[r²SCAN+SOC] Pt2CuIn4 (R-3m), (10-11) surface, 11.0 Å film: work function Φ = 4.04 eV
[HSE] rhombohedral Al5 Cu1 Ni2 (R3m), (11-20) slab, 4.2 Å film: work function Φ = 4.38 eV
[GGA-PBEsol] tetragonal Au1 In1 La1 Zn2 (I-4m2), (100) slab, 4.4 Å film: work function Φ = 3.96 eV
[optB88-vdW] monoclinic Au2 Cu2 Pd1 Zn2 (C2/m), (001) slab, 6.3 Å film: work function Φ = 4.76 eV
[r²SCAN] cubic Al1 Ni1 P1 (F-43m), (110) slab, 7.7 Å film: work function Φ = 4.45 eV
[HSE] tetragonal Ga4 Ir3 Pt1 (P4/mmm), (110) slab, 10.3 Å film: work function Φ = 5.03 eV
[TASK] cadmium oxide, (10-10)-oriented film, about 13 Å thick, with Se for the outermost O: work function Φ = 4.94 eV
[GGA-PBEsol] hexagonal ordered Ta0.5Nb1.5CN (P-6m2), (11-20) slab, 7.5 Å film: work function Φ = 4.14 eV
[GGA-PBEsol] NbPdSi (P-62m), (10-10) surface, 9.2 Å film: work function Φ = 4.51 eV
[r²SCAN+SOC] Y3RuAl3Sn2 (P-62m), (10-10) surface, 6.2 Å film: work function Φ = 3.69 eV
[GGA-PBEsol] monoclinic In5 Sn6 (C2/m), (110) slab, 16.2 Å film: work function Φ = 4.10 eV
[mBEEF] cubic Cu1 Mg1 Pd1 Zr1 (F-43m), (110) slab, 11.3 Å film: work function Φ = 3.78 eV
[r²SCAN+D3(BJ)+SOC] tetragonal Cu4 Mo1 Pt5 (P4/mmm), (101) slab, 8.2 Å film: work function Φ = 4.93 eV
[GGA-PBEsol] rhombohedral As1 Bi1 La2 (R-3m), (11-20) slab, 8.9 Å film: work function Φ = 3.46 eV
[GGA-PBEsol] MnRhCoSi (F-43m), (110) surface, 8.1 Å film: work function Φ = 4.82 eV
[optPBE-vdW] monoclinic Hf2 Ru1 Si2 (C2/m), (010) slab, 8.0 Å film: work function Φ = 4.53 eV
[rVV10] tetragonal Hf1 Te1 (P4/nmm), 2D form, 1 layer: work function Φ = 3.55 eV
[LDA] tetragonal Hf5 N4 (I4/m), (101) slab, 11.5 Å film: work function Φ = 3.56 eV
[HISS] Ba2AuCu (Amm2), (110) surface, 9.7 Å film: work function Φ = 2.37 eV
[r²SCAN] LaAg3Al (I4mm), (100) surface, 8.6 Å film: work function Φ = 3.56 eV
[r²SCAN] Cd1 Se5 Sn4, (001)-oriented film, about 15 Å thick ({100} on the underlying cubic axes), with Te for the outermost Se (remark: doubtful): work function Φ = 4.08 eV
[vdW-DF-cx] orthorhombic Bi1 Ge1 Y1 (Cmcm), (001) slab, 12.4 Å film: work function Φ = 3.61 eV
[WC] monoclinic Au1 Cu2 Ni1 Sn2 (C2/m), (100) slab, 13.0 Å film: work function Φ = 4.46 eV
[AM05] trigonal Nb2 Ru1 (P-3m1), (10-10) slab, 11.7 Å film: work function Φ = 3.45 eV
[GGA-PBEsol] rhombohedral Cu1 Ni2 Ru1 (R3m), (11-20) slab, 7.7 Å film: work function Φ = 4.59 eV
[HSE] SrMgGe (Pnma), (100) surface, 15.5 Å film: work function Φ = 4.35 eV
[HSE] rhombohedral C1 Ti4 (R-3m), (10-11) slab, 7.7 Å film: work function Φ = 3.10 eV
[r²SCAN+D3(BJ)-ATM] Heusler Zr2TiAl, (110) slab, 7.2 Å film: work function Φ = 4.00 eV
[LDA] tetragonal Ge2 La2 Sc1 (P4/mbm), (100) slab, 11.2 Å film: work function Φ = 2.72 eV
[GGA-PBEsol] tetragonal Mg1 Ni2 Si2 (I4/mmm), (100) slab, 9.5 Å film: work function Φ = 4.62 eV
[GGA-PBEsol] cubic B1 Ni6 Sn2 (Fm-3m), (111) slab, 4.3 Å film: work function Φ = 4.83 eV
[LDA] ZrNbAlC (P-6m2), (11-20) surface, 6.3 Å film: work function Φ = 3.01 eV